Simulation summary

PBEsol predicts that HfPd [P2_1/m] has an electronic density of states near the Fermi level (within about 0.4 eV) of 0.716 states/eV per atom. PBEsol predicts that Pb5Si7 [P3m1] has an electronic density of states near the Fermi level (within about 0.4 eV) of 0.303 states/eV per atom.